Calculated properties

Formula, Space group, Method, Remark, Result
hexagonal K3As(0001) contacted by tetragonal Sn(100), -, r²SCAN+rVV10 with HSE06 band edges, this method failed a lab check: a barrier's change between two metals on one substrate, electron Schottky barrier -0.493 eV; hole Schottky barrier 1.22 eV
triclinic Ca2V2O7(101)/polar orthorhombic ZrO2(100) junction, -, r²SCAN+rVV10 with HSE06 band edges, -, ΔEv (Ca2V2O7 relative to ZrO2) 0.448 eV; ΔEc (Ca2V2O7 relative to ZrO2) -0.543 eV
In0.25Al0.25Ga0.5As0.75P0.25/GaAs0.8125P0.1875 on GaAs(001), -, HSE06 + spin-orbit coupling, -, ΔEc (GaAs0.8125P0.1875 relative to In0.25Al0.25Ga0.5As0.75P0.25) -0.0765 eV; ΔEv (In0.25Al0.25Ga0.5As0.75P0.25 relative to GaAs0.8125P0.1875) -0.112 eV; computed band gap Eg of In0.25Al0.25Ga0.5As0.75P0.25 1.65 eV; computed band gap Eg of GaAs0.8125P0.1875 1.46 eV
I4/mcm Zr2Ni(110) on P-3m1 ZrSe2(0001), -, r²SCAN+rVV10, -, smallest cross-interface atomic separation 2.62 angstrom; dipole potential step across the interface -1.79 eV
SiC(110) (F-43m)/orthorhombic CaSnO3(100) junction, -, r²SCAN+rVV10 with HSE06 band edges, -, ΔEv (SiC relative to CaSnO3) 2.48 eV; ΔEc (SiC relative to CaSnO3) 0.498 eV
1L-WTeS/1L-Mo0.5W0.5S2, -, HSE06 with r²SCAN's spin-orbit shift, -, computed band gap Eg of Mo0.5W0.5S2 2.05 eV; computed band gap Eg of WTeS 1.65 eV
tetragonal Ag2BaGeS4(100) contacted by hexagonal Ti(0001), -, r²SCAN+rVV10 with HSE06 band edges, this method failed a lab check: a barrier's change between two metals on one substrate, electron Schottky barrier 0.686 eV; hole Schottky barrier 0.941 eV
Rh(001) in contact with CaCO3(10−14), -, r²SCAN+rVV10, -, interface spacing 2.29 angstrom
double-layer Mg2Al2S5, -, r²SCAN+rVV10, this method failed a lab check: work of separation, reversible work of separation per unit interface area 0.245 J/m2
I-42d ZnSiAs2(100) on P43212 ZnP2(001), -, r²SCAN+rVV10 with HSE06 band edges, -, ΔEv (ZnSiAs2 relative to ZnP2) 0.696 eV; ΔEc (ZnSiAs2 relative to ZnP2) 0.265 eV
trigonal BaMg2P2(0001)/cubic Si(111) junction, -, r²SCAN+rVV10 with HSE06 band edges, -, ΔEv (BaMg2P2 relative to Si) -0.895 eV; ΔEc (BaMg2P2 relative to Si) -0.254 eV
"hexagonal Re(10-11)/rhombohedral RbLaO2(10-14) junction, lattice match 2", -, r²SCAN+rVV10, -, smallest cross-interface atomic separation 1.92 angstrom; dipole potential step across the interface 4.03 eV
Ir(111) in contact with CaMoO4(001), -, r²SCAN+rVV10, this method failed a lab check: a work of adhesion's change between two substrates, interfacial cleavage energy 0.740 J/m2; work of adhesion (limited to the metal's work of cohesion) 0.741 J/m2; equilibrium wetting angle θeq 138 degrees
"trigonal ZrSe2(0001)/tetragonal MgF2(100) junction, lattice match 2", -, r²SCAN+rVV10, -, work of separation (WoS) 0.174 J/m2; smallest cross-interface atomic separation 2.95 angstrom; dipole potential step across the interface -0.0375 eV
Pb(001) on Ti2N(111) (anti-rutile structure), -, r²SCAN+rVV10, -, interfacial cleavage energy 1.49 J/m2; work of adhesion (limited to the metal's work of cohesion) 0.933 J/m2; equilibrium wetting angle θeq 0 degrees; interface spacing 2.45 angstrom
tetragonal BaTiO3(110)/rhombohedral B(11-20) junction, -, r²SCAN+rVV10 with HSE06 band edges, -, ΔEv (BaTiO3 relative to B) -3.92 eV; ΔEc (BaTiO3 relative to B) -2.69 eV
tetragonal AgGaSe2(101)/cubic CdTe(110) junction, -, r²SCAN+rVV10 with HSE06 band edges, -, ΔEv (AgGaSe2 relative to CdTe) -0.405 eV; ΔEc (AgGaSe2 relative to CdTe) -0.307 eV
orthorhombic BaZnOS(110)/tetragonal CdZnTe2(100) [zincblende (110)] junction, -, r²SCAN+rVV10 with HSE06 band edges, -, ΔEv (BaZnOS relative to CdZnTe2) -0.354 eV; ΔEc (BaZnOS relative to CdZnTe2) 1.50 eV
double-layer MgB2Se6, -, r²SCAN+rVV10, this method failed a lab check: work of separation, reversible work of separation per unit interface area 0.261 J/m2
"GaAs–In0.1875Al0.0625Ga0.75P heterointerface, pseudomorphic on GaAs(001)", -, HSE06 + spin-orbit coupling, -, ΔEc (In0.1875Al0.0625Ga0.75P relative to GaAs) 0.173 eV; ΔEv (GaAs relative to In0.1875Al0.0625Ga0.75P) 0.386 eV; computed band gap Eg of GaAs 1.30 eV; computed band gap Eg of In0.1875Al0.0625Ga0.75P 1.86 eV
1L-PtTe2/1L-PtSTe, -, HSE06 with r²SCAN's spin-orbit shift, -, computed band gap Eg of PtSTe 1.23 eV; computed band gap Eg of PtTe2 0.646 eV
cubic LaPd3(100)/P-AuBr(001) junction, -, r²SCAN+rVV10, this method failed a lab check: work of separation, work of separation (WoS) 0.984 J/m2
"AlGaN (Al fraction 0.6875)–GaN heterointerface, pseudomorphic on Al0.6875Ga0.3125N(10−10)", -, HSE06 + spin-orbit coupling, this method failed a lab check: barrier for holes, ΔEv (Al0.6875Ga0.3125N relative to GaN) -0.613 eV
6R-calcium disilicide, "R-3m, No. 166", r2SCAN meta-GGA, -, work of adhesion Wad on Al(111) (r2SCAN) 0.98 J/m2; interfacial energy with Al(111) (r2SCAN) 0.79 J/m2; r2SCAN wetting ratio with Al(111) 0.52
cubic MgAg(110)/cubic VFeSb(110) junction, -, r²SCAN+rVV10, this method failed a lab check: work of separation, work of separation (WoS) 2.31 J/m2
trigonal NaNb6Te8, "P-3, No. 147", r2SCAN meta-GGA, -, B0 67 GPa
cubic Mg3P2(100)/cubic Si(100) junction, -, r²SCAN+rVV10, -, work of separation (WoS) 1.56 J/m2; smallest cross-interface atomic separation 2.21 angstrom; dipole potential step across the interface -0.408 eV
orthorhombic Si2N2O(100)/rhombohedral CaPdF6(01-12) junction, -, r²SCAN+rVV10 with HSE06 band edges, -, ΔEv (Si2N2O relative to CaPdF6) 2.06 eV; ΔEc (Si2N2O relative to CaPdF6) 4.27 eV
Fm-3m Pt(100) on Fm-3m TbN(100), -, r²SCAN+rVV10, -, smallest cross-interface atomic separation 2.15 angstrom; dipole potential step across the interface 2.44 eV
body-centered cubic Li(110)/orthorhombic FeAl3Si2(110) junction, -, r²SCAN+rVV10, -, work of separation (WoS) 1.86 J/m2; smallest cross-interface atomic separation 2.41 angstrom; contact potential across the interface -1.24 eV
tetragonal CaNi4P3, "P4/mmm, No. 123", r2SCAN meta-GGA, -, modulus of elasticity in shear 75 GPa; Young's modulus 192 GPa
"hexagonal NbSe2(0001)/cubic HfO2(111) junction, lattice match 2", -, r²SCAN+rVV10, this method failed a lab check: work of separation, work of separation (WoS) 0.333 J/m2